crystal  space group  system  method  remark  result
Fe2PtAl3  P4/mmm  +1% uniaxial strain along [100]  SOGGA  -  density of states N(E) averaged over approximately EF ± 0.2 eV 0.720 states/eV per atom; degree of spin polarisation around EF -44.89 %; max. atomic spin moment ms 0.302 μB; E(ε) − E(0) 0.405 meV per atom; axial stress under uniaxial loading (tensile positive) 1.089 GPa
titanium nitride (TiN)  P-6m2, hexagonal  at the lattice parameters of MoN  OFR2  -  density of states N(E) averaged over approximately EF ± 0.2 eV 0.399 states/eV per atom; mean Fermi velocity ⟨vF⟩ 3.004 10⁵ m/s; degree of spin polarisation around EF 30.09 %; max. atomic spin moment ms 0.628 μB
Mn-Ni-Pt-Pd compound Mn2Ni4PtPd  Pmmm, orthorhombic  (001) biaxial strain, ε = +1.5%  r2SCAN meta-GGA  -  volume 13 Å³/atom
Pt-Ag compound PtAg3  Pm-3m, cubic  -  MS-PBEl  doubtful  density of states N(E) averaged over approximately EF ± 0.2 eV 0.299 states/eV per atom
V-W compound V4W3  I4/mmm, tetragonal  -  OFR2  -  density of states N(E) averaged over approximately EF ± 0.2 eV 1.063 states/eV per atom
Sc-Rh-Pd-Ga compound Sc3RhPd2Ga3  P-62m, hexagonal  -  LAK  -  density of states N(E) averaged over approximately EF ± 0.2 eV 0.587 states/eV per atom
H2CoO2  -  freestanding sheet, moments aligned ↑↑↓  DFT (PBEsol)  -  density of states N(E) averaged over approximately EF ± 0.4 eV 0.672 states/eV per atom; degree of spin polarisation around EF -23.92 %; max. atomic spin moment ms 2.514 μB
gold boride (Au4B)  R-3m, rhombohedral  -2.4% equibiaxial strain in (0001), other strain components zero  MS-B86bl  -  density of states N(E) averaged over approximately EF ± 0.2 eV 0.329 states/eV per atom